DFT results

θ-Al2O3, oxygen–aluminum divacancy (V_O–V_Al), charge -2, spin 1/2, on the Al site with 4 O at a mean 1.77 Å and the O site with 3 Al at a mean 1.83 Å, about Cs symmetry, nucleus: Al with 4 O at 1.75 to 1.81 Å, 3.29 Å from the atom with the most spin by r2SCAN on HSE06 geometries (remark: the isotropic part lacks core polarization) → ²⁷Al isotropic hyperfine coupling constant 26.3 MHz, axial part b of the aluminum-27 hyperfine interaction (A∥ = A_iso + 2b) 1.44 MHz
wurtzite AlN (P6_3mc), Al on the N site (Al_N), charge +3, spin 1/2, about C1 symmetry, nucleus: Al with 2 N at 2.00 to 2.08 Å and 4 Al at 2.31 to 2.61 Å, part of the defect and with the most spin by HSE06 (remark: this charge is never the stable one; the isotropic part lacks core polarization) → ²⁷Al isotropic hyperfine coupling constant 135 MHz, axial part b of the aluminum-27 hyperfine interaction (A∥ = A_iso + 2b) 54.5 MHz